{"compound": "CsKI2", "space_group": "R-3m", "method": "r2SCAN+rVV10 shifted to the HSE06 gap", "refractive index at 589 nm (across c)": 1.75, "refractive index at 589 nm (along c)": 1.76}
{"compound": "Ga2Te2S", "space_group": "Cc", "method": "r2SCAN+rVV10 shifted to the HSE06 gap", "refractive index at 589 nm (nearly perpendicular to the bc plane)": 3.00, "refractive index at 589 nm (along b)": 3.08, "refractive index at 589 nm (at 3° from c)": 3.14}
{"compound": "Hf2NiPdSn2", "space_group": "Pm", "method": "r2SCAN shifted to the HSE06 gap", "refractive index at 589 nm (at 20° from c)": 4.58, "refractive index at 589 nm (at 10° from a)": 4.57, "refractive index at 589 nm (along b)": 4.62}
{"compound": "Tl4SnS4", "space_group": "P21/c", "method": "r2SCAN+rVV10 shifted to the HSE06 gap", "refractive index at 589 nm (at 20° from c)": 3.14, "refractive index at 589 nm (at 34° from a)": 3.29, "refractive index at 589 nm (along b)": 3.30}
{"compound": "KAtO3", "space_group": "R3m", "method": "r2SCAN shifted to the HSE06 gap + spin-orbit coupling", "refractive index at 589 nm (across c)": 2.68, "refractive index at 589 nm (along c)": 2.41}
{"compound": "InYTl2Br6", "space_group": "R3", "method": "r2SCAN+rVV10 shifted to the HSE06 gap", "refractive index at 589 nm (across c)": 2.18, "refractive index at 589 nm (along c)": 2.11}
{"compound": "ZrZnBi2O6", "space_group": "R3", "method": "r2SCAN shifted to the HSE06 gap", "refractive index at 589 nm (across c)": 2.40, "refractive index at 589 nm (along c)": 2.32}
{"compound": "TcNpCa2N5", "space_group": "Cmc2_1", "method": "r2SCAN shifted to the HSE06 gap", "refractive index at 589 nm (along a)": 2.93, "refractive index at 589 nm (along b)": 2.94, "refractive index at 589 nm (along c)": 2.86}
{"compound": "CdHgMg2Se4", "space_group": "I-42m", "method": "r2SCAN+rVV10 shifted to the HSE06 gap", "refractive index at 589 nm (across c)": 2.72, "refractive index at 589 nm (along c)": 2.68}
{"compound": "Ho3SmK4Se8", "space_group": "R-3m", "method": "r2SCAN+rVV10 shifted to the HSE06 gap", "refractive index at 589 nm (across c)": 2.49, "refractive index at 589 nm (along c)": 2.31}
{"compound": "PuLa2Rb3Te6", "space_group": "C2/m", "method": "r2SCAN+rVV10 shifted to the HSE06 gap", "refractive index at 589 nm (perpendicular to the ab plane)": 2.31, "refractive index at 589 nm (along b)": 2.54, "refractive index at 589 nm (along a)": 2.54}
{"compound": "SiS2-type beryllium dichloride", "method": "r2SCAN+rVV10 shifted to the HSE06 gap", "refractive index at 589 nm (along a)": 1.67, "refractive index at 589 nm (along b)": 1.67, "refractive index at 589 nm (along c)": 1.72, "experiment": "BeCl2 (phase not stated): refractive index 1.719 (293 K)"}
{"compound": "MnNa2RbBr6", "space_group": "P1", "method": "r2SCAN+U+rVV10 shifted to the HSE06 gap", "refractive index at 589 nm (at 33° from b)": 1.04, "refractive index at 589 nm (at 43° from c)": 1.31, "refractive index at 589 nm (at 50° from a)": 1.56}
{"compound": "WLiP2O7", "space_group": "P2_1", "method": "r2SCAN+U shifted to the HSE06 gap", "refractive index at 589 nm (at 44° from c)": 1.70, "refractive index at 589 nm (at 25° from a)": 1.72, "refractive index at 589 nm (along b)": 1.72}
{"compound": "Li2ZnH4", "space_group": "Pnma", "method": "r2SCAN shifted to the HSE06 gap", "refractive index at 589 nm (along a)": 1.92, "refractive index at 589 nm (along b)": 1.94, "refractive index at 589 nm (along c)": 1.96}
{"compound": "TiZnCsOF5", "space_group": "Imma", "method": "r2SCAN shifted to the HSE06 gap", "refractive index at 589 nm (along a)": 1.88, "refractive index at 589 nm (along b)": 1.59, "refractive index at 589 nm (along c)": 1.60}
{"compound": "C18H14O4", "space_group": "P-1", "method": "r2SCAN+rVV10 shifted to the HSE06 gap", "refractive index at 589 nm (at 37° from c)": 1.55, "refractive index at 589 nm (at 28° from b)": 2.01, "refractive index at 589 nm (at 32° from a)": 2.13}
{"compound": "salt of tartar", "space_group": "P2_1/c", "method": "r2SCAN shifted to the HSE06 gap", "refractive index at 589 nm (at 29° from c)": 1.47, "refractive index at 589 nm (along b)": 1.57, "refractive index at 589 nm (at 20° from a)": 1.58, "experiment": "refractive index 1.531 (monoclinic, at 589 nm)"}
{"compound": "K2Pb2Te2S", "space_group": "C2/m", "method": "r2SCAN shifted to the HSE06 gap + spin-orbit coupling", "refractive index at 589 nm (nearly perpendicular to the ab plane)": 2.72, "refractive index at 589 nm (along b)": 2.85, "refractive index at 589 nm (at 5° from a)": 3.13}
{"compound": "NaTl(BH4)2", "space_group": "R-3m", "method": "r2SCAN shifted to the HSE06 gap + spin-orbit coupling", "refractive index at 589 nm (across c)": 1.82, "refractive index at 589 nm (along c)": 1.83}
{"compound": "AlMoO3", "space_group": "P21/m", "method": "r2SCAN+U shifted to the HSE06 gap", "refractive index at 589 nm (at 5° from a)": 2.02, "refractive index at 589 nm (nearly perpendicular to the ab plane)": 2.07, "refractive index at 589 nm (along b)": 2.16}
{"compound": "V2IBr5", "space_group": "P1", "method": "r2SCAN+U+rVV10 shifted to the HSE06 gap", "refractive index at 589 nm (at 30° from c)": 2.23, "refractive index at 589 nm (at 27° from b)": 2.31, "refractive index at 589 nm (at 42° from a)": 2.60}
{"compound": "Cu2K3CsAs2", "space_group": "Pm", "method": "r2SCAN+rVV10 shifted to the HSE06 gap", "refractive index at 589 nm (at 30° from a)": 2.54, "refractive index at 589 nm (at 47° from c)": 2.99, "refractive index at 589 nm (along b)": 3.54}
{"compound": "NiK2Cl4", "space_group": "I4/mmm", "method": "r2SCAN+U+rVV10 shifted to the HSE06 gap", "refractive index at 589 nm (across c)": 1.77, "refractive index at 589 nm (along c)": 1.73}
{"compound": "CuZrTiO5", "space_group": "P212121", "method": "r2SCAN shifted to the HSE06 gap", "refractive index at 589 nm (along a)": 2.16, "refractive index at 589 nm (along b)": 2.29, "refractive index at 589 nm (along c)": 2.15}
{"compound": "InCuLa2Se4", "space_group": "Cmcm", "method": "r2SCAN+rVV10 shifted to the HSE06 gap", "refractive index at 589 nm (along a)": 3.17, "refractive index at 589 nm (along b)": 3.03, "refractive index at 589 nm (along c)": 3.12}
{"compound": "MnCd4SeS4", "space_group": "I-4", "method": "r2SCAN+rVV10 shifted to the HSE06 gap", "refractive index at 589 nm (across c)": 2.53, "refractive index at 589 nm (along c)": 2.52}
{"compound": "Co2TlNaCl8", "space_group": "P-1", "method": "r2SCAN+U+rVV10 shifted to the HSE06 gap", "refractive index at 589 nm (at 48° from b)": 2.10, "refractive index at 589 nm (at 39° from c)": 2.13, "refractive index at 589 nm (at 42° from a)": 2.15}
{"compound": "MoCaLiO4Cl", "space_group": "P2_1/m", "method": "r2SCAN shifted to the HSE06 gap", "refractive index at 589 nm (along b)": 1.78, "refractive index at 589 nm (at 26° from c)": 1.79, "refractive index at 589 nm (at 28° from a)": 1.80}
{"compound": "Co2KCs3Br8", "space_group": "P-3m1", "method": "r2SCAN+U+rVV10 shifted to the HSE06 gap", "refractive index at 589 nm (across c)": 1.70, "refractive index at 589 nm (along c)": 1.74}
{"compound": "TaFeMg2O6", "space_group": "P2_1/m", "method": "r2SCAN+U shifted to the HSE06 gap", "refractive index at 589 nm (along b)": 2.15, "refractive index at 589 nm (at 30° from a)": 2.15, "refractive index at 589 nm (at 30° from c)": 2.18}
{"compound": "Ba2UO2(PO4)2", "space_group": "C2/m", "method": "r2SCAN shifted to the HSE06 gap", "refractive index at 589 nm (along b)": 1.71, "refractive index at 589 nm (nearly perpendicular to the bc plane)": 1.73, "refractive index at 589 nm (at 6° from c)": 1.79}